r2SCAN + T-matrix and Boltzmann transport predicts that a Se dopant on a C site in 4H-SiC (4H polytype, hexagonal (h) C site, neutral, 1e20 defects/cm³, averaged over directions) (remark: this method missed its lab check) has a reduction of the lattice thermal conductivity at 300 K of 61 % and an added thermal resistivity at 300 K of 3.6 m K/kW.